First-principles data

r²SCAN gives MgPd3Au2 (space group Cmmm) a plasma frequency of 5.38 eV, a rms Fermi velocity of 8.35 ×10⁵ m/s, a resistivity times mean free path of 14.8 ×10⁻¹⁶ Ω m², a lowest plasma frequency of 5.10 eV, a highest plasma frequency of 5.75 eV and a resistivity times mean free path along best axis of 13.1 ×10⁻¹⁶ Ω m².

r²SCAN predicts that Gd3InN (space group Pm-3m) has a plasma frequency of 2.74 eV, a rms Fermi velocity of 4.61 ×10⁵ m/s, a resistivity times mean free path of 31.9 ×10⁻¹⁶ Ω m² and a spin polarisation of current of 84 %.

r2SCAN+rVV10 gives CaZn2BiSb (space group P3m1) a plasma frequency of 0.71 eV, a rms Fermi velocity of 4.50 ×10⁵ m/s, a resistivity times mean free path of 499 ×10⁻¹⁶ Ω m², a lowest plasma frequency of 0.34 eV, a highest plasma frequency of 0.84 eV and a resistivity times mean free path along best axis of 381 ×10⁻¹⁶ Ω m².

r²SCAN predicts that La2MnPt3Ge4 (space group P-4m2) has a plasma frequency of 3.62 eV, a rms Fermi velocity of 4.94 ×10⁵ m/s, a resistivity times mean free path of 19.9 ×10⁻¹⁶ Ω m², a lowest plasma frequency of 0.99 eV, a highest plasma frequency of 4.38 eV and a resistivity times mean free path along best axis of 13.8 ×10⁻¹⁶ Ω m².

r²SCAN gives Ca3Ag7Ge4 (space group C2/m) a plasma frequency of 3.52 eV, a rms Fermi velocity of 5.47 ×10⁵ m/s, a resistivity times mean free path of 22.4 ×10⁻¹⁶ Ω m², a lowest plasma frequency of 2.71 eV, a highest plasma frequency of 4.70 eV and a resistivity times mean free path along best axis of 12.8 ×10⁻¹⁶ Ω m².

r²SCAN gives HfNb2Si2 (space group P4/mbm) a plasma frequency of 2.66 eV, a rms Fermi velocity of 4.61 ×10⁵ m/s, a resistivity times mean free path of 33.5 ×10⁻¹⁶ Ω m², a lowest plasma frequency of 2.39 eV, a highest plasma frequency of 3.13 eV and a resistivity times mean free path along best axis of 24.8 ×10⁻¹⁶ Ω m².

r²SCAN predicts that Zr6VGa2 (space group P-62m) has a plasma frequency of 2.65 eV, a rms Fermi velocity of 2.51 ×10⁵ m/s, a resistivity times mean free path of 19.6 ×10⁻¹⁶ Ω m², a lowest plasma frequency of 2.49 eV, a highest plasma frequency of 2.93 eV and a resistivity times mean free path along best axis of 15.0 ×10⁻¹⁶ Ω m².

r²SCAN predicts that Rh3PdGa4 (space group Pmmm) has a plasma frequency of 5.06 eV, a rms Fermi velocity of 4.74 ×10⁵ m/s, a resistivity times mean free path of 11.7 ×10⁻¹⁶ Ω m², a lowest plasma frequency of 4.71 eV, a highest plasma frequency of 5.44 eV and a resistivity times mean free path along best axis of 9.87 ×10⁻¹⁶ Ω m².

r²SCAN gives Y2IrPdC (space group P4/mmm) a plasma frequency of 4.87 eV, a rms Fermi velocity of 6.78 ×10⁵ m/s, a resistivity times mean free path of 14.6 ×10⁻¹⁶ Ω m², a lowest plasma frequency of 3.72 eV, a highest plasma frequency of 6.59 eV and a resistivity times mean free path along best axis of 8.51 ×10⁻¹⁶ Ω m².

r²SCAN predicts that Ti6Ni5Ru (space group C2/m) has a plasma frequency of 2.67 eV, a rms Fermi velocity of 2.26 ×10⁵ m/s, a resistivity times mean free path of 16.7 ×10⁻¹⁶ Ω m², a lowest plasma frequency of 1.98 eV, a highest plasma frequency of 3.32 eV and a resistivity times mean free path along best axis of 11.5 ×10⁻¹⁶ Ω m².

r²SCAN predicts that Y2Ru2Sn2C (space group C2/m) has a plasma frequency of 3.32 eV, a rms Fermi velocity of 4.04 ×10⁵ m/s, a resistivity times mean free path of 19.4 ×10⁻¹⁶ Ω m², a lowest plasma frequency of 2.35 eV, a highest plasma frequency of 4.19 eV and a resistivity times mean free path along best axis of 13.0 ×10⁻¹⁶ Ω m².

r2SCAN+U gives Mg2FePtO6 (space group R3) a plasma frequency of 1.27 eV, a rms Fermi velocity of 1.29 ×10⁵ m/s, a resistivity times mean free path of 42.6 ×10⁻¹⁶ Ω m², a lowest plasma frequency of 1.09 eV, a highest plasma frequency of 1.56 eV and a resistivity times mean free path along best axis of 29.8 ×10⁻¹⁶ Ω m².

r²SCAN predicts that Y3Rh9GeB2 (space group P-3m1) has a plasma frequency of 2.61 eV, a rms Fermi velocity of 2.63 ×10⁵ m/s, a resistivity times mean free path of 22.1 ×10⁻¹⁶ Ω m², a lowest plasma frequency of 2.23 eV, a highest plasma frequency of 2.78 eV and a resistivity times mean free path along best axis of 19.8 ×10⁻¹⁶ Ω m².

r2SCAN+rVV10 gives Na3PaNp2Te6 (space group C2/m) a plasma frequency of 0.83 eV, a rms Fermi velocity of 1.30 ×10⁵ m/s, a resistivity times mean free path of 114 ×10⁻¹⁶ Ω m², a lowest plasma frequency of 0.67 eV, a highest plasma frequency of 1.03 eV and a resistivity times mean free path along best axis of 78.7 ×10⁻¹⁶ Ω m².

r²SCAN predicts that MgCrB14 (space group Imma) has a plasma frequency of 1.94 eV, a rms Fermi velocity of 3.19 ×10⁵ m/s, a resistivity times mean free path of 45.4 ×10⁻¹⁶ Ω m², a lowest plasma frequency of 1.78 eV, a highest plasma frequency of 2.08 eV and a resistivity times mean free path along best axis of 41.0 ×10⁻¹⁶ Ω m².

r²SCAN predicts that CaRh2PdGa4 (space group R-3m) has a plasma frequency of 4.50 eV, a rms Fermi velocity of 5.69 ×10⁵ m/s, a resistivity times mean free path of 16.2 ×10⁻¹⁶ Ω m², a lowest plasma frequency of 2.18 eV, a highest plasma frequency of 5.29 eV and a resistivity times mean free path along best axis of 12.4 ×10⁻¹⁶ Ω m².

r²SCAN predicts that PbCr3S5 (space group C2/m) has a plasma frequency of 2.03 eV, a rms Fermi velocity of 3.47 ×10⁵ m/s, a resistivity times mean free path of 59.7 ×10⁻¹⁶ Ω m², a lowest plasma frequency of 0.54 eV, a highest plasma frequency of 3.34 eV and a resistivity times mean free path along best axis of 27.2 ×10⁻¹⁶ Ω m².

r²SCAN gives Sc4NiRu (space group P4/mmm) a plasma frequency of 2.50 eV, a rms Fermi velocity of 3.14 ×10⁵ m/s, a resistivity times mean free path of 27.2 ×10⁻¹⁶ Ω m², a lowest plasma frequency of 1.96 eV, a highest plasma frequency of 2.73 eV and a resistivity times mean free path along best axis of 23.6 ×10⁻¹⁶ Ω m².

r²SCAN gives Sc4Ta2Al3C3 (space group C2/c) a plasma frequency of 2.94 eV, a rms Fermi velocity of 3.37 ×10⁵ m/s, a resistivity times mean free path of 20.2 ×10⁻¹⁶ Ω m², a lowest plasma frequency of 1.51 eV, a highest plasma frequency of 3.54 eV and a resistivity times mean free path along best axis of 14.2 ×10⁻¹⁶ Ω m².

r²SCAN gives Nb5GaGe2 (space group I4/mcm) a plasma frequency of 2.79 eV, a rms Fermi velocity of 2.85 ×10⁵ m/s, a resistivity times mean free path of 19.6 ×10⁻¹⁶ Ω m², a lowest plasma frequency of 2.55 eV, a highest plasma frequency of 3.23 eV and a resistivity times mean free path along best axis of 15.2 ×10⁻¹⁶ Ω m².

r²SCAN gives Ag3Zr3S8 (space group R-3m) a plasma frequency of 1.67 eV, a rms Fermi velocity of 2.57 ×10⁵ m/s, a resistivity times mean free path of 47.6 ×10⁻¹⁶ Ω m², a lowest plasma frequency of 1.51 eV, a highest plasma frequency of 1.94 eV and a resistivity times mean free path along best axis of 38.0 ×10⁻¹⁶ Ω m².

r²SCAN gives Y3Co4Ge4 (space group Immm) a plasma frequency of 2.80 eV, a rms Fermi velocity of 2.88 ×10⁵ m/s, a resistivity times mean free path of 19.8 ×10⁻¹⁶ Ω m², a lowest plasma frequency of 2.11 eV, a highest plasma frequency of 3.09 eV and a resistivity times mean free path along best axis of 15.9 ×10⁻¹⁶ Ω m².

r²SCAN predicts that NiPtSb (space group P21/m) has a plasma frequency of 5.39 eV, a rms Fermi velocity of 7.29 ×10⁵ m/s, a resistivity times mean free path of 13.0 ×10⁻¹⁶ Ω m², a lowest plasma frequency of 4.61 eV, a highest plasma frequency of 6.24 eV and a resistivity times mean free path along best axis of 9.86 ×10⁻¹⁶ Ω m².

r2SCAN+rVV10 predicts that Sr3Au4Sb4 (space group Immm) has a plasma frequency of 3.34 eV, a rms Fermi velocity of 6.41 ×10⁵ m/s, a resistivity times mean free path of 33.0 ×10⁻¹⁶ Ω m², a lowest plasma frequency of 1.49 eV, a highest plasma frequency of 4.29 eV and a resistivity times mean free path along best axis of 20.2 ×10⁻¹⁶ Ω m².

r²SCAN gives SrScZrPt2 (space group I-4m2) a plasma frequency of 2.81 eV, a rms Fermi velocity of 2.67 ×10⁵ m/s, a resistivity times mean free path of 19.3 ×10⁻¹⁶ Ω m², a lowest plasma frequency of 2.75 eV, a highest plasma frequency of 2.94 eV and a resistivity times mean free path along best axis of 17.1 ×10⁻¹⁶ Ω m².

r²SCAN predicts that Hf4MoS (space group C2/m) has a plasma frequency of 3.22 eV, a rms Fermi velocity of 3.83 ×10⁵ m/s, a resistivity times mean free path of 20.2 ×10⁻¹⁶ Ω m², a lowest plasma frequency of 2.53 eV, a highest plasma frequency of 3.66 eV and a resistivity times mean free path along best axis of 16.2 ×10⁻¹⁶ Ω m².

r²SCAN gives RhPd2AuIn4 (space group R-3m) a plasma frequency of 6.45 eV, a rms Fermi velocity of 8.04 ×10⁵ m/s, a resistivity times mean free path of 10.3 ×10⁻¹⁶ Ω m², a lowest plasma frequency of 5.78 eV, a highest plasma frequency of 6.76 eV and a resistivity times mean free path along best axis of 9.84 ×10⁻¹⁶ Ω m².

r²SCAN gives Hf2ZrGa (space group P4/mmm) a plasma frequency of 4.04 eV, a rms Fermi velocity of 4.23 ×10⁵ m/s, a resistivity times mean free path of 13.0 ×10⁻¹⁶ Ω m², a lowest plasma frequency of 3.96 eV, a highest plasma frequency of 4.20 eV and a resistivity times mean free path along best axis of 12.2 ×10⁻¹⁶ Ω m².

r²SCAN predicts that MnAuZn3 (space group Cmcm) has a plasma frequency of 4.07 eV, a rms Fermi velocity of 5.26 ×10⁵ m/s, a resistivity times mean free path of 16.9 ×10⁻¹⁶ Ω m², a lowest plasma frequency of 3.33 eV, a highest plasma frequency of 4.99 eV and a resistivity times mean free path along best axis of 12.0 ×10⁻¹⁶ Ω m².

r²SCAN gives SrCo2B2 (space group I4/mmm) a plasma frequency of 2.60 eV, a rms Fermi velocity of 4.11 ×10⁵ m/s, a resistivity times mean free path of 31.2 ×10⁻¹⁶ Ω m², a lowest plasma frequency of 2.01 eV, a highest plasma frequency of 2.86 eV and a resistivity times mean free path along best axis of 26.3 ×10⁻¹⁶ Ω m².

r²SCAN predicts that ZrRhAg2 (space group I4/mmm) has a plasma frequency of 4.42 eV, a rms Fermi velocity of 7.06 ×10⁵ m/s, a resistivity times mean free path of 18.9 ×10⁻¹⁶ Ω m², a lowest plasma frequency of 3.04 eV, a highest plasma frequency of 4.97 eV and a resistivity times mean free path along best axis of 14.8 ×10⁻¹⁶ Ω m².

r2SCAN+rVV10 gives SrPt4Bi12 (space group Im-3) a plasma frequency of 3.56 eV, a rms Fermi velocity of 5.49 ×10⁵ m/s and a resistivity times mean free path of 23.4 ×10⁻¹⁶ Ω m².